gaseous ZnMe(CF3) (name: methyl(trifluoromethyl)zinc) was studied in ωB97M-V//ωB97X-D3(BJ) (remark: not checked against measurements), where its adiabatic ionization energy equals 9.77 eV, its adiabatic electron affinity equals 0.15 eV and its anion vertical detachment energy equals 1.13 eV.
gaseous Al(CH2SiMe3)Cl (name: chloro(trimethylsilylmethyl)aluminium) was studied in ωB97M-V//ωB97X-D3(BJ) (remark: not checked against measurements), where its adiabatic ionization energy (the cation is rearranged) equals 6.14 eV.
gaseous NFBr2 (name: dibromofluoroamine) was studied in ωB97M-V//ωB97X-D3(BJ) (remark: not checked against measurements), where its adiabatic ionization energy equals 9.73 eV, its vertical electron affinity equals 1.05 eV and its adiabatic electron affinity (the anion is much stretched) equals 2.39 eV.
gaseous C2H3 (name: vinyl radical) was studied in CCSD(T)//ωB97X-D3(BJ), where its adiabatic ionization energy equals 8.62 eV and its adiabatic electron affinity equals 0.67 eV.
gaseous BH(NHMe)2 (name: bis(methylamino)borane) was studied in PBE0-D3(BJ)//ωB97X-D3(BJ) (remark: not checked against measurements), where its adiabatic ionization energy equals 8.01 eV.
gaseous GeH2Cl2 (name: dichlorogermane) was studied in PBE0-D3(BJ)//ωB97X-D3(BJ) (remark: not checked against measurements), where its adiabatic ionization energy equals 10.74 eV, its adiabatic electron affinity equals 1.02 eV and its anion vertical detachment energy equals 2.98 eV.
Within B2GP-PLYP-D3(BJ)//ωB97X-D3(BJ), gaseous AlBrI (name: bromoiodoaluminium) is found to have an adiabatic ionization energy of 7.31 eV.
gaseous SiH(SMe2) (name: (dimethyl sulfide)hydridosilicon) was studied in ωB97M-V//ωB97X-D3(BJ) (remark: not checked against measurements), where its adiabatic ionization energy equals 6.14 eV.
gaseous MoCl4(NEtMe) (name: tetrachloro(ethylmethylamido)molybdenum) was studied in B2GP-PLYP-D3(BJ)//ωB97X-D3(BJ) (remark: not checked against measurements; the ion is at best metastable), where its adiabatic ionization energy equals 7.89 eV.
Within ωB97M-V//ωB97X-D3(BJ), gaseous Zn(NEtMe) (name: (ethylmethylamido)zinc) (remark: not checked against measurements; the ion is at best metastable) is found to have an adiabatic ionization energy of 7.18 eV.
Within CCSD(T)//ωB97X-D3(BJ), gaseous CuF (name: copper monofluoride) (remark: not checked against measurements) is found to have an adiabatic ionization energy of 10.54 eV, a vertical electron affinity of 1.23 eV, an adiabatic electron affinity of 1.22 eV and an anion vertical detachment energy of 1.36 eV.
gaseous ClCO (name: chloroformyl radical) was studied in ωB97M-V//ωB97X-D3(BJ), where its adiabatic ionization energy equals 8.30 eV.
gaseous AlMe2(NHtBu) (name: (tert-butylamido)dimethylaluminium) was studied in r²SCAN-D4//ωB97X-D3(BJ) (remark: not checked against measurements), where its adiabatic ionization energy equals 7.67 eV.
gaseous InH3(SMe2) (name: (dimethyl sulfide)trihydridoindium) was studied in ωB97M-V//ωB97X-D3(BJ) (remark: not checked against measurements; DFT may falsely share the charge between the ion's pieces), where its adiabatic ionization energy (the cation is in loosely held pieces) equals 8.26 eV.
gaseous C6H4N3 (SMILES c1ccc2c(c1)[N]N=N2) was studied in ωB97M-V//ωB97X-D3(BJ) (remark: not checked against measurements; a ground state's spin is unsure), where its adiabatic ionization energy equals 9.08 eV.
Within B2GP-PLYP-D3(BJ)//ωB97X-D3(BJ), gaseous RhF4 (name: rhodium tetrafluoride) (remark: not checked against measurements; a ground state's spin is unsure) is found to have an adiabatic ionization energy of 12.27 eV.
gaseous SiH3CHSiH3 was studied in ωB97M-V//ωB97X-D3(BJ) (remark: not checked against measurements), where its adiabatic ionization energy (the cation is rearranged) equals 6.24 eV.
gaseous GaH2(NHtBu) (name: (tert-butylamido)dihydridogallium) was studied in B2GP-PLYP-D3(BJ)//ωB97X-D3(BJ) (remark: not checked against measurements), where its adiabatic ionization energy equals 8.14 eV.
Within ωB97M-V//ωB97X-D3(BJ), gaseous LaBr2 (name: lanthanum dibromide) (remark: not checked against measurements) is found to have an adiabatic ionization energy of 5.88 eV, a vertical electron affinity of 1.27 eV, an adiabatic electron affinity of 1.41 eV and an anion vertical detachment energy of 1.45 eV.
gaseous RhF3 (name: rhodium trifluoride) was studied in ωB97M-V//ωB97X-D3(BJ) (remark: not checked against measurements; a ground state's spin is unsure), where its adiabatic ionization energy equals 11.64 eV, its adiabatic electron affinity equals 3.72 eV and its anion vertical detachment energy equals 4.11 eV.
Within ωB97M-V//ωB97X-D3(BJ), gaseous AlMe2(CO) (name: carbonyldimethylaluminium) (remark: not checked against measurements) is found to have an adiabatic ionization energy of 6.14 eV.
gaseous GaF3(CO) (name: carbonyltrifluorogallium) was studied in CCSD(T)//ωB97X-D3(BJ) (remark: not checked against measurements; DFT may falsely share the charge between the ion's pieces), where its adiabatic ionization energy (the cation is in loosely held pieces) equals 12.57 eV.
gaseous GaMe2Cl (name: chlorodimethylgallium) was studied in PBE0-D3(BJ)//ωB97X-D3(BJ) (remark: not checked against measurements), where its adiabatic ionization energy equals 9.27 eV, its adiabatic electron affinity equals 0.43 eV and its anion vertical detachment energy equals 1.45 eV.
Within B2GP-PLYP-D3(BJ)//ωB97X-D3(BJ), gaseous nPrCOOH (name: butyric acid) (remark: not checked against measurements) is found to have an adiabatic ionization energy (the cation is rearranged) of 9.36 eV.
gaseous VCl3I (name: trichloroiodovanadium) was studied in r²SCAN-D4//ωB97X-D3(BJ) (remark: not checked against measurements), where its adiabatic ionization energy equals 8.51 eV and its adiabatic electron affinity equals 3.60 eV.
Within r²SCAN-D4//ωB97X-D3(BJ), gaseous GaF2(NH2) (name: amidodifluorogallium) (remark: not checked against measurements) is found to have an adiabatic ionization energy of 10.13 eV, an adiabatic electron affinity of 1.09 eV and an anion vertical detachment energy of 2.11 eV.
gaseous BMeEt (name: ethyl(methyl)boron) was studied in r²SCAN-D4//ωB97X-D3(BJ), where its adiabatic ionization energy equals 6.04 eV.
gaseous SiN (name: silicon mononitride) was studied in r²SCAN-D4//ωB97X-D3(BJ), where its adiabatic ionization energy equals 10.22 eV.
gaseous CBr2I2 (name: dibromodiiodomethane) was studied in CCSD(T)//ωB97X-D3(BJ) (remark: not checked against measurements), where its adiabatic ionization energy (the cation is rearranged) equals 9.15 eV, its vertical electron affinity equals 1.21 eV, its adiabatic electron affinity equals 1.89 eV and its anion vertical detachment energy equals 2.57 eV.
gaseous MgFCl (name: chlorofluoromagnesium) was studied in PBE0-D3(BJ)//ωB97X-D3(BJ) (remark: not checked against measurements), where its adiabatic ionization energy equals 11.48 eV, its vertical electron affinity equals 0.52 eV, its adiabatic electron affinity equals 1.01 eV and its anion vertical detachment energy equals 1.71 eV.
Within ωB97M-V//ωB97X-D3(BJ), gaseous ZnCl(SMe2) (name: chloro(dimethyl sulfide)zinc) (remark: not checked against measurements) is found to have an adiabatic ionization energy of 5.95 eV.
gaseous RuCp2 (name: bis(cyclopentadienyl)ruthenium) was studied in r²SCAN-D4//ωB97X-D3(BJ) (remark: not checked against measurements), where its adiabatic ionization energy equals 7.13 eV.